CrCu3TeSe3 (R3m, #160) by r²SCAN -> theoretical energy gap 0.00 eV
Cs2SrI3Cl (Immm) by r²SCAN (remark: without LO-TO splitting) -> highest phonon wavenumber at q = 0 (without LO–TO splitting) 244 cm⁻¹
Pb2CdS3 (Immm), +1.5% biaxial strain in the (001) plane by GGA-PBEsol -> energy relative to the unstrained structure 3.703 meV per atom, average in-plane normal stress (+ tensile, − compressive) 1.643 GPa
CdMg4S4Se (I-4m2) by r2SCAN+D4 (remark: without LO-TO splitting) -> highest phonon wavenumber at q = 0 (without LO–TO splitting) 405 cm⁻¹
PbZnTe2 (P3m1, #156) by DFT-LDA -> B0 27 GPa
ordered Ge0.25Si0.75 (P-6m2, #187), -3% biaxial strain in the (0001) plane by r2SCAN-L -> atomic volume 19.6 Å3/atom
La2Rh4NiPdB2 (I4/mmm, #139) by r²SCAN -> softest optical mode frequency at q = 0 (negative if unstable) 44.82 cm⁻¹
Zr3Ir6Fe2Co (C2/m) by r²SCAN (remark: doubtful: the cell isn't fully relaxed) -> density of electronic states g(E) within roughly 0.4 eV on either side of the Fermi level 0.633 states/eV per atom, degree of spin polarisation around EF -46.52 %, maximum local spin moment 3.322 μ_B
TiMoN2 (Amm2, #38) by GGA-PBEsol -> atomic volume 9.6 Å3/atom
Fr4Au4SeS3 (Imm2) by GGA-PBEsol -> theoretical energy gap 1.55 eV
BeCdSSe (Pmc21, #26) by WC -> effective mass of electrons 0.19 mₑ
TaNbN (P31m, #157) by r²SCAN -> density of electronic states g(E) within roughly 0.2 eV on either side of the Fermi level 0.349 states/eV per atom